Simulation summary

- Ba2VNbO6 (P4/mmm), +1.5% uniaxial strain along [001]: GGA-PBE (remark: doubtful) maximum local spin moment 1.378 μB
- TiZrHfN₃ (C2/m, monoclinic): MACE-MPA-0 (machine-learned potential) volume per atom 11 A^3/atom
- cubic ReK₂Br₆, (111) biaxial strain, ε_∥ = +2%, ε_⊥ = 0: HSE06@PBE (remark: not the ground state) net magnetic moment μ 0.3 Bohr magnetons per atom
- TiSnS4, sheet: GGA-PBE enthalpy of formation -0.8 eV/atom
- ZnHg₂Pd (Pmm2, orthorhombic): GGA-PBEsol density of states within about 0.2 eV of the Fermi energy 0.325 states/eV per atom, Fermi velocity averaged over the Fermi surface 9.160 10⁵ m/s
- CrSi (P2₁3, cubic), +3% (001) biaxial strain: r2SCAN meta-GGA density of states within about 0.2 eV of the Fermi energy 1.061 states/eV per atom, E_strained − E_unstrained 28.40 meV atom⁻¹, mean in-plane stress σ_∥ (positive = tensile) 11.92 GPa
- Ga₂PAs (R3m, rhombohedral): PET-OMat-S (machine-learned potential) lowest Γ-point phonon frequency excluding acoustic modes (imaginary reported as negative) 49.23 cm^-1
- cubic CsPbBr3 (Pm-3m), +0.8% uniaxial strain along [111]: r2SCAN meta-GGA computed direct gap E_g,dir 2.052 eV
- CdMnS2 (Cm): PET-OMat-S+D3(BJ) (machine-learned potential) bulk modulus K 61 GPa
- Al₃Ga₂Sb₅ (Imm2, orthorhombic), -2.25% (100) biaxial strain: GGA-PBEsol reciprocal of the direction-averaged inverse hole effective mass 0.135 mₑ, E_strained − E_unstrained 10.30 meV atom⁻¹, mean in-plane stress σ_∥ (positive = tensile) -2.528 GPa
- MnPr₃Si₂ (Pnma, orthorhombic): GGA-PBE lattice parameter along the a axis 11.97 Å, lattice constant b 4.326 Å, lattice parameter c 11.73 Å
- rock-salt RbI (Fm-3m): r2SCAN meta-GGA enthalpy of formation -1.8 eV/atom; vs observed: formation enthalpy -333.9 kJ/mol (B1, 298.15 K)
- InGa2AlO6 (Cm), -1% uniaxial strain along [001]: MACE-MPA-0 (machine-learned potential) E_strained − E_unstrained 0.747 meV atom⁻¹, uniaxial stress σ (positive in tension) -2.109 GPa
- Hg₂Zn₄SeSTe₄ (C2, monoclinic): GGA-PBEsol reciprocal of the direction-averaged inverse hole effective mass 0.101 mₑ
- YAlO3 (R32), -1% uniaxial strain along [0001]: GGA-PBEsol conduction-band effective mass 0.48 mₑ
- Ir (Fd-3m, cubic): DFT-LDA density of states within about 0.2 eV of the Fermi energy 1.726 states/eV per atom